Simulation summary

Calculations on C_{Zn} in ordered Mg0.25Zn0.75Se in #215 (an ordered alloy) with DD-RSH-CAM (remark: a further charge may be stable) yield a highest stable charge of 2 e and a lowest stable charge of -3 e.

Calculations on Pt_{Al} in ordered Ga0.75Al0.25P in #215 (an ordered alloy) with DD-RSH-CAM yield a highest stable charge of 1 e.

With DD-RSH-CAM, we obtain for interstitial Zn in Ge4Se3S in P-1 (an ordered alloy) (remark: a further charge may be stable; a lower state may be missing; this method missed its lab check) a highest stable charge of 2 e and a lowest stable charge of 0.00 e.

With DD-RSH-CAM, we obtain for Mn_{i} in zincblende ZnSe in #216 (remark: a lower state may be missing; a further charge may be stable; this method missed its lab check) a highest stable charge of 2 e and a lowest stable charge of 0.00 e.

With DD-RSH-CAM, we obtain for Bi on Al's site in Al8SbAs7 in F-43m (an ordered alloy, on the 16e site with 4 As neighbours at a mean 2.48 Å) (remark: a charge may not be stable) a highest stable charge of 2 e.

With r2SCAN with HSE06 band edges, we obtain for Cl on As's site in Ga7AlAs8 in F-43m (an ordered alloy, on the 16e site with 4 Ga neighbours at a mean 2.46 Å) (remark: a further charge may be stable) a highest stable charge of 2 e and a lowest stable charge of 0.00 e.

Calculations on substitutional vanadium on the Mo site in 2H-MoTe2 in #194 with r2SCAN+rVV10 with HSE06 band edges (remark: this method missed its lab check) yield a highest stable charge of 0.00 e and a lowest stable charge of -1 e.

With DD-RSH-CAM, we obtain for Ni_{Sn} in ordered inverse spinel Zn2SnO4 in #91 (remark: this method missed its lab check) a highest stable charge of 2 e and a lowest stable charge of -2 e.

With DD-RSH-CAM, we obtain for an Er atom occupying a B lattice site in cubic BAs (remark: a charge may not be stable) a highest stable charge of 2 e.

With HSE06, we obtain for H on F's site in orthorhombic YF3 in Pnma (on the 8d site with 3 Y + 8 F neighbours at a mean 2.55 Å) (remark: a further charge may be stable) a highest stable charge of 2 e.

Calculations on substitutional vanadium on the Ga site in ordered Ga0.5Al0.5Sb in #115 (an ordered alloy) with DD-RSH-CAM (remark: this method missed its lab check) yield a highest stable charge of 0.00 e and a lowest stable charge of -1 e.

With HSE06, we obtain for P_{i} in rhombohedral LaAlO3 in #167 (remark: a lower state may be missing; this method missed its lab check) a highest stable charge of 5 e and a lowest stable charge of -1 e.